Computed values

MACE-MPA-0 (machine-learned potential) predicts that Cs<sub>2</sub>Y<sub>2</sub>Hg<sub>2</sub>Se<sub>3</sub>S<sub>3</sub> in Cm, monoclinic has an aggregate shear-wave velocity V<sub>S</sub> of 1.546 km s⁻¹ and a Debye temperature from elastic constants of 162.1 K.
SevenNet-0+D3(BJ) (machine-learned potential) predicts that K<sub>3</sub>RbNi<sub>2</sub>O<sub>4</sub> in Amm2, orthorhombic has an aggregate shear-wave velocity V<sub>S</sub> of 2.103 km s⁻¹ and a Debye temperature from elastic constants of 255.6 K.
MACE-MPA-0 (machine-learned potential) gives Cs2SiAsP in Ima2 an aggregate shear-wave velocity V<sub>S</sub> of 1.266 km s⁻¹ and a Debye temperature from elastic constants of 130.8 K.
PET-OMAD-S (machine-learned potential) gives Ga<sub>3</sub>Al<sub>3</sub>As<sub>5</sub>N in P31m, trigonal an aggregate shear-wave velocity V<sub>S</sub> of 2.987 km s⁻¹ and a Debye temperature from elastic constants of 364.1 K.
PET-MAD-S 1.6 (machine-learned potential) predicts that CdHg<sub>4</sub>STe<sub>4</sub> in Cm, monoclinic has an aggregate shear-wave velocity V<sub>S</sub> of 1.322 km s⁻¹ and a Debye temperature from elastic constants of 137.6 K.
PET-MAD-S 1.6 (machine-learned potential) predicts that InGaC<sub>3</sub>N<sub>6</sub> in R3c, rhombohedral has an aggregate shear-wave velocity V<sub>S</sub> of 3.016 km s⁻¹ and a Debye temperature from elastic constants of 433.1 K.
r2SCAN meta-GGA predicts that K4CdAsP in R3m has an aggregate shear-wave velocity V<sub>S</sub> of 1.858 km s⁻¹ and a Debye temperature from elastic constants of 184.8 K.
MACE-MPA-0+D3(BJ) (machine-learned potential) predicts that Ag4Zn2Si2S7O in P1 has an aggregate shear-wave velocity V<sub>S</sub> of 1.798 km s⁻¹ and a Debye temperature from elastic constants of 224.7 K.
PET-OMAD-S (machine-learned potential) predicts that Zn<sub>8</sub>SeS<sub>3</sub>Te<sub>4</sub> in I-4m2, tetragonal has an aggregate shear-wave velocity V<sub>S</sub> of 2.290 km s⁻¹ and a Debye temperature from elastic constants of 264.6 K.
PET-MAD-S 1.6 (machine-learned potential) gives Zn<sub>4</sub>Si<sub>3</sub>GeN<sub>8</sub> in P1, triclinic an aggregate shear-wave velocity V<sub>S</sub> of 4.262 km s⁻¹ and a Debye temperature from elastic constants of 634.4 K.
GGA-PBEsol gives InGa<sub>2</sub>B<sub>2</sub>P<sub>5</sub> in I-4m2, tetragonal an aggregate shear-wave velocity V<sub>S</sub> of 3.901 km s⁻¹ and a Debye temperature from elastic constants of 499.3 K.
MACE-MPA-0 (machine-learned potential) gives Si<sub>3</sub>Ge<sub>5</sub> in P-43m, cubic an aggregate shear-wave velocity V<sub>S</sub> of 3.208 km s⁻¹ and a Debye temperature from elastic constants of 378.7 K.
CHGNet 0.3.0+D3(BJ) (machine-learned potential) gives HfZrW<sub>2</sub>O<sub>10</sub> in P1, triclinic an aggregate shear-wave velocity V<sub>S</sub> of 2.578 km s⁻¹ and a Debye temperature from elastic constants of 367.2 K.
GGA-PBE gives SnSi3Ge4 in P-43m an aggregate shear-wave velocity V<sub>S</sub> of 3.287 km s⁻¹ and a Debye temperature from elastic constants of 376.2 K.
Stillinger-Weber (force field) gives Cd<sub>3</sub>ZnTe<sub>2</sub>Se<sub>2</sub> in Amm2, orthorhombic an aggregate shear-wave velocity V<sub>S</sub> of 2.091 km s⁻¹ and a Debye temperature from elastic constants of 225.2 K.
MACE-MPA-0 (machine-learned potential) predicts that Cd<sub>2</sub>MgZn<sub>3</sub>O<sub>6</sub> in P1, triclinic has an aggregate shear-wave velocity V<sub>S</sub> of 2.368 km s⁻¹ and a Debye temperature from elastic constants of 331.4 K.